DFT (LDA) run on cubic HgPb3Se4 (P-43m, no. 215) finished: volume = 35 Å³ per atom
DFT-r2SCAN run on tetragonal ordered CdSe0.5Te0.5 (P-4m2, no. 115), -1.5% [001] uniaxial strain finished: mean transverse strain = 0.612 %
DFT-PBEsol run on rhombohedral La2Si2Te (R-3m, no. 166) finished: resistivity times mean free path, ρλ (in the basal plane) = 12.90 10⁻¹⁶ Ω m², resistivity times mean free path, ρλ (along c) = 168.1 10⁻¹⁶ Ω m², Poisson's ratio (Hill average) = 0.310, longitudinal speed of sound in a polycrystal = 4.341 km/s, transverse speed of sound in a polycrystal = 2.276 km/s, elastic Debye temperature = 257.6 K
DFT-PBEsol run on orthorhombic InGa2AlP3N (Pmm2, no. 25) finished: volume = 18 Å³ per atom
DFT (LDA) run on trigonal Ag3PO4 (P-3m1, no. 164), ε = +1% along [11-20], all other strain components zero finished: computed band gap = 0.2 eV
DFT-PBEsol run on tetragonal AuPt3 (I4/mmm, no. 139) finished: resistivity from phonons at 300 K (in the basal plane) = 11.19 μΩ cm, resistivity from phonons at 300 K (along c) = 14.39 μΩ cm, electron-phonon coupling constant λ = 0.407, electrons' mean free path at 300 K = 7.737 nm
BLYP run on Pd3Si2 (R-3m), -2.4% biaxial strain in the (0001) plane finished: density of states within about 0.2 eV of the Fermi level = 0.424 states/eV per atom
r2SCAN+rVV10 run on HfSnSe (P4/nmm) finished: formation energy = -0.8 eV per atom